1. hexagonal YGa3 (P63/mmc, hexagonal): DFT (PBEsol) enthalpy of formation -0.60 eV per atom
2. rhombohedral ordered CaSe0.5Te0.5 (R-3m, rhombohedral), (11-20)-oriented surface, 6.5 Å film: HSE06 hybrid DFT calculated smallest direct gap 1.794 eV
3. monoclinic ordered Hf0.5Ti0.5Si2 (C2/m, monoclinic), (001)-oriented surface, 19.2 Å film: r2SCAN meta-GGA workfunction 4.75 eV
4. trigonal TiSnS3Se (P3m1, trigonal), neutral missing S atom (site 3 of 3), 24-atom cell, from the pure elements: PET-OMat-S+D3(BJ) (machine-learned potential) defect formation enthalpy ΔHf 2.40 eV
5. rutile-type ZrO2, Bi substitutional on Zr, 1 in 8: DFT (PBEsol) substitution energy 7.82 eV
6. rhombohedral ordered GaSe0.5S0.5 (R3m, rhombohedral), nanosheet, 3 layers: revPBE+D3(BJ)+SOC calculated bandgap 1.46 eV
7. monoclinic Sn3S2Se4 (Cm, monoclinic), nanosheet, 2 layers: PBE+D3(BJ) (remark: doubtful) reciprocal of the direction-averaged inverse hole effective mass 0.370 m_0
8. TiN: revPBE electronic DOS in a window of about ±0.2 eV centered on the Fermi energy 0.435 states/eV per atom, mean Fermi speed 6.890 10⁵ m/s
9. monoclinic ordered Zr0.5Ti0.5GeSi (C2, monoclinic), (100)-oriented surface, 4.4 Å film: r2SCAN meta-GGA electronic DOS in a window of about ±0.2 eV centered on the Fermi energy 0.428 states/eV per atom
10. tetragonal ordered Na0.5K0.5Cl (P4/mmm, tetragonal), neutral missing Na atom, 32-atom cell, from the pure elements: r2SCAN meta-GGA defect formation enthalpy ΔHf 5.12 eV
11. tetragonal ordered CdTe0.5Se0.5 (P-4m2, tetragonal), neutral missing Se atom, 32-atom cell, from the pure elements: r2SCAN meta-GGA defect formation enthalpy ΔHf 2.97 eV
12. rhombohedral ScBi2AlO6 (R3, rhombohedral): MACE-MPA-0+D3(BJ) (machine-learned potential) elastic tensor component C44 52.89 GPa, ν (Hill average) 0.277, polycrystalline P-wave velocity 4.953 km/s, polycrystalline transverse sound velocity 2.752 km/s, ΘD (elastic) 393.1 K
13. tetragonal Si3C (P-4m2, tetragonal), Ga substitutional on Si (next to 4 Si), under +1.2% of biaxial strain in the (001) plane, 1 in 24: DFT (PBEsol) electronic DOS in a window of about ±0.4 eV centered on the Fermi energy 0.184 states/eV per atom
14. monoclinic AlSe (C2/m, monoclinic): HSE06@PBE calculated bandgap 1.92 eV
15. monoclinic AlGaO3 (C2/m, monoclinic), (100)-oriented surface, 11.8 Å film: HSE06@PBE conduction band minimum below the vacuum level 3.44 eV
16. rhombohedral ordered Hf0.5Ti0.5C (R-3m, rhombohedral), (10-10)-oriented surface, 3.6 Å film: DFT-LDA calculated bandgap 0.40 eV
17. WMo2S4Te2, nanosheet: HSE06 hybrid DFT conduction band minimum below the vacuum level 3.52 eV
18. marcasite FeTe2 (Pnnm, orthorhombic), (010)-oriented surface, 9.2 Å film: DFT (PBEsol) (remark: doubtful) mean distance to the closest neighbouring atom 2.464 Å, slab thickness d between the centres of the outermost atoms 8.059 Å, closest atom–atom distance 2.397 Å
19. tetragonal ordered In0.4Ga0.6As (I-4m2, tetragonal), (100)-oriented surface, 8.2 Å film: DFT (PBE) (remark: doubtful: it includes the strain energy of another functional's geometry) specific surface energy 0.52 J/m^2
20. monoclinic ordered Sn0.5Ge0.5O2 (P2, monoclinic): DFT (PBE) enthalpy of formation -1.45 eV per atom
21. HgSO4, Ga substitutional on Hg in a sheet, 1 in 4: MS2 (remark: doubtful: it includes the strain energy of another functional's geometry) substitution energy -2.07 eV
22. RuNiAl2 (P4/mmm): r2SCAN meta-GGA electronic DOS in a window of about ±0.4 eV centered on the Fermi energy 0.346 states/eV per atom
23. tetragonal CsTlI2Br (P4/mmm, tetragonal): DFT (PBE) enthalpy of formation -1.07 eV per atom
24. hexagonal NbSSe (P63mc, hexagonal): PBE+D3(BJ) volume 20.0 Å³/atom
25. Mg2PCl (P-6m2): PBE0@PBE calculated smallest direct gap 2.745 eV
26. trigonal MnZnSe2 (P3m1, trigonal): DFT-LDA (remark: doubtful: it includes the strain energy of another functional's geometry) enthalpy of formation -0.43 eV per atom
27. rhombohedral ordered Na0.5Li0.5TaO3 (R3, rhombohedral): HSE06@PBE calculated maximum gap around the Fermi energy 5.179 eV, calculated energy separation between the highest filled and lowest empty states 5.179 eV
28. Mo4STe7 (P3m1), Sb substituting for Mo (site 2 of 4), 1 in 12: DFT-LDA (remark: doubtful: it includes the strain energy of another functional's geometry) substitution energy 2.66 eV
29. monoclinic ordered Ta0.5Nb0.5P (Pc, monoclinic): PW91 (remark: doubtful: it includes the strain energy of another functional's geometry) enthalpy of mixing ΔH_mix from the I41md end members NbP and TaP -1.832 meV atom⁻¹
30. rhombohedral YAgF4 (R-3m, rhombohedral), neutral missing Y atom, 24-atom cell: DFT (PBE) (remark: doubtful) calculated maximum gap around the Fermi energy 3.085 eV
31. Zn2SSe (R3m), (11-20) surface, 5.9 Å film: DFT (PBE) E_vac − E_VBM 5.86 eV
32. cubic PtAg3 (Pm-3m, cubic), (111)-oriented surface, 6.9 Å film: DFT (PBEsol) workfunction 5.03 eV